First-principles data

## LuSi (Cmcm), Si–vacancy pair on the Lu sublattice
DFT (r2SCAN) results
remark: this method missed its lab check on diffusion in compounds; its lowest form is 2 × Lu vacancy plus Si interstitial; a lower path may exist
E_m (∥ a): 1.72 eV
E_a for diffusion ∥ a, including the formation energy, stoichiometric material at 300 °C: 6.48 eV
migration barrier along the a axis relative to the lowest metastable state on the path: 1.58 eV
E_TS for migration along [100], with the unreconstructed defect as the energy zero: 1.67 eV
activation energy for migration along [010]: 2.03 eV
E_f + E_m for diffusion along [010], stoichiometric crystal at 300 °C: 6.79 eV

## Ni2Si (Pnma), Ni–vacancy pair on the Si sublattice
DFT (PBEsol) results
remark: the same calculation in r2SCAN missed its lab check on diffusion in compounds; a lower path may exist
E_m (∥ a): 2.22 eV
E_a for diffusion ∥ a, including the formation energy, stoichiometric material at 300 °C: 4.30 eV
migration barrier along c: 2.44 eV
c-axis diffusion activation energy Q, E_f + E_m, stoichiometric composition at 300 °C: 4.51 eV

## RhSi (Pnma), Rh interstitial (Rh_i)
RPBE results
remark: the same calculation in r2SCAN missed its lab check on diffusion in compounds
activation energy for migration along [010]: 0.86 eV
E_f + E_m for diffusion along [010], stoichiometric crystal at 300 °C: 3.88 eV

## the Si vacancy on Si-terminated CuAl2-type Ta2Si(211), top atoms shifted to the lowest form found in the cut's own cell
DFT (PBEsol) results
remark: the same calculation in r2SCAN missed its lab check on pure metals' adatoms; this form of the face wouldn't be stable in equilibrium
migration barrier along [-111]: 1.32 eV
activation energy for diffusion along [-111] (formation + migration), stoichiometric crystal at 300 °C: 1.50 eV
activation energy for migration across [-111]: 2.59 eV
activation energy for diffusion perpendicular to [-111] (formation + migration), stoichiometric crystal at 300 °C: 2.77 eV

## Os2Al3 (I4/mmm), Al interstitial (Al_i)
DFT (PBEsol) results
remark: the same calculation in r2SCAN missed its lab check on diffusion in compounds; uses lower magnetic states in which it wasn't relaxed
basal-plane migration energy: 0.01 eV
sum of defect formation energy and basal-plane migration barrier, stoichiometric crystal at 300 °C: 5.15 eV

## Si adatom on Mo/Si-terminated A15 Mo3Si(100), ideal surface with the energetically preferred termination
DFT (r2SCAN) results
remark: this method missed its lab check on pure metals' adatoms
diffusion barrier along the faster of two orthogonal surface directions: 0.58 eV
activation energy of diffusion, formation plus migration (along the faster of two perpendicular surface axes, stoichiometric crystal at 300 °C): 1.34 eV
E_m (slower of two perpendicular surface axes): 0.58 eV
activation energy of diffusion, formation plus migration (along the slower of two perpendicular surface axes, stoichiometric crystal at 300 °C): 1.34 eV

## polar orthorhombic HfO2 (Pca2_1), interstitial Sn diffusion, path: the lowest for long-range travel along one line, charge +4
DFT (r2SCAN) results
remark: depends on the cell's size; not checked against measurements
diffusion barrier: 2.59 eV
migration volume (positive if pressure raises the barrier): -1.9 Å^3
∂E_m/∂ε_biax in the (001) plane, tensile strain positive: 54 meV/%
slope of the hopping barrier versus tensile strain for uniaxial loading along [100]: 19 meV/%

## osmium adatom on the Al termination of CsCl-type OsAl(100), ideal surface with the energetically preferred termination
DFT (PBEsol) results
remark: the same calculation in r2SCAN missed its lab check on pure metals' adatoms
E_m: 1.63 eV
activation energy for diffusion (formation + migration), stoichiometric crystal at 300 °C: 3.79 eV

## NbC (Fm-3m), Nb vacancy migration, matrix self-diffusion
RPBE on r²SCAN geometries results
remark: not checked against measurements; the ideal crystal is unstable in this method; activation energies built on it missed their lab check
barrier to long-range 3D migration: 4.83 eV

## Si-I, interstitial H diffusion, path: the lowest for long-range travel, charge -1
DFT (r2SCAN) results
diffusion barrier: 0.40 eV

## diffusion of the pair of substitutional Al and a vacancy on Ti sites along the Σ3 (112)[1-10] symmetric tilt grain boundary in rock-salt TiN
DFT (r2SCAN) results
remark: not checked against measurements
migration barrier along [1-10]: 2.46 eV
migration barrier along [11-1]: 4.31 eV
minimum migration barrier over directions, relative to the bulk value: -1.36 eV
migration barrier in the easiest direction minus the bulk's, plus the segregation energy: -1.92 eV

## diffusion of the Al vacancy along the (211) twin boundary in θ-CuAl2
RPBE results
remark: not checked against measurements
migration barrier along [01-1]: 0.65 eV
in-plane diffusion barrier normal to [01-1]: 0.65 eV
minimum migration barrier over directions, relative to the bulk value: 0.13 eV
migration barrier in the easiest direction minus the bulk's, plus the segregation energy: -0.46 eV

## HfSiO4 (I4_1/amd), interstitial H diffusion, path: the lowest for long-range travel along one line, charge +1
DFT (PBEsol) results
remark: not checked against measurements
diffusion barrier: 0.29 eV
migration volume (positive if pressure raises the barrier): 0.2 Å^3
∂E_m/∂ε_biax in the (001) plane, tensile strain positive: 7 meV/%
min. dE_m/dε over orientations (uniaxial stress ∥ [100], tensile ε > 0): 2 meV/%
highest change in migration barrier per unit tensile strain over all orientations, uniaxial stress along [100]: 4 meV/%

## diffusion of the O self-interstitial along the (101) twin boundary in monoclinic ZrO2, charge state q = -2
DFT (PBEsol) results
remark: not checked against measurements; no finite-size charge correction
migration barrier along [010]: 0.67 eV
migration barrier along [-101]: 0.53 eV
minimum migration barrier over directions, relative to the bulk value: 0.33 eV

## adatom of aluminum on the Al-terminated (111) facet of RuAl in the CsCl structure, ideal surface with the energetically preferred termination
DFT (PBEsol) results
remark: the same calculation in r2SCAN missed its lab check on pure metals' adatoms; this ideal face wouldn't be stable in equilibrium; uses lower magnetic states in which it wasn't relaxed
E_m: 0.87 eV

## MoN (Pnma), Al migration by the interstitial mechanism, axes b < c < a
DFT (r2SCAN) results
remark: not checked against measurements; the perfect host can distort, which makes this less sure
migration energy along [010]: 2.44 eV
barrier to long-range 3D migration: 2.79 eV
E_sol of Al at the highest saddle point (μ_Al = E_bulk): 8.68 eV